DFT results

## perovskite BaZrO3 with 1 N for O and 1 F for O in 8 formula units, lowest arrangement found, stress-free, space group Pmm2, pseudocubic axes a ≤ b ≤ c
DFT (LDA) results
remark: the same calculation in r2SCAN+rVV10 missed its lab check; its symmetry isn't settled
soft phonon frequency for polarization along a: 113 cm-1
soft-mode wavenumber along b: 128 cm-1
ω_soft (E ∥ c): 107 cm-1
relative contribution of the soft mode to the lattice dielectric constant along a: 0.43
proportion of the ionic dielectric response along b arising from the soft phonon: 0.34
fractional soft-mode contribution to ε_ion along c: 0.48